DFT results

| compound | symmetry | system | theory | remark | result |
|---|---|---|---|---|---|
| Rb4SeTe | R-3m | -1.2% biaxial strain in the (11-20) plane | evGW0@r2SCAN | - | calculated E$_{g}$ 3.63 eV |
| tetragonal GaMnIr$_{2}$ | P4/mmm, tetragonal | lattice parameters set to Ir$_{2}$ZnGa values | HSE06 | - | net magnetic moment μ 1.12 Bohr magnetons per atom |
| monoclinic AuKRbAs | P2$_{1}$/m, monoclinic | - | r2SCAN+D3(BJ)-ATM | without LO-TO splitting | top zone-centre optical mode 211 cm⁻¹ |
| Ca2Mn2Ge2C | C2/m | - | PBEsol | - | softest optical mode frequency at q = 0 (negative if unstable) 123.0 cm⁻¹ |
| orthorhombic LaInO3 | Pnma | - | r²SCAN | - | softest optical mode frequency at q = 0 (negative if unstable) 74.92 cm⁻¹; average high-frequency dielectric constant 4.478; n$_{avg}$ (long-wavelength limit, mean over directions) 2.116 |
| CaMgLa2 | Pmm2 | - | MS0 | - | formation energy per atom 0.02 eV atom⁻¹ |
| monoclinic MnCaSe$_{2}$O$_{8}$ | C2/m, monoclinic | - | LDA+U | - | volume 13.2 A^3/atom |
| tetragonal TlMgRbF$_{4}$ | I4mm, tetragonal | - | mBEEF | - | formation energy per atom -3.04 eV atom⁻¹ |
| trigonal Zn$_{2}$Cd$_{3}$MgS$_{6}$ | P3m1, trigonal | - | PBEsol | - | m$_{h}$* (harmonic average over directions) 0.474 m_e; modulus of rigidity (Hill average) 20.46 GPa; E$_{VRH}$ 55.50 GPa; elastic tensor component C$_{11}$ 90.14 GPa; elastic tensor component C$_{12}$ 50.50 GPa |
| SrCaO2 | I41/amd | - | PBEsol | - | volume 15.2 A^3/atom |
| trigonal ZrHfSe$_{3}$Te | P3m1, trigonal | (0001) in-plane biaxial strain of +1% | LDA+SOC | - | calculated E$_{g}$ 0.00 eV |
| trigonal Ga$_{6}$N$_{2}$P$_{3}$As | P3m1, trigonal | - | r²SCAN | - | cell length a 3.664 angstrom; c lattice constant 18.13 angstrom; density ρ 4.839 g/cm3; mean nearest-neighbour distance 2.163 angstrom; distance from nitrogen to the closest atom in its first coordination shell 1.943 angstrom; largest N–ligand distance in the first coordination shell 2.180 angstrom |